DFT results

The (001) surface of VFe4 (space group Fmmm) (slab: large) was studied in RPBE, where its energy of adsorption of CH (GGA-RPBE) equals 0.84 eV.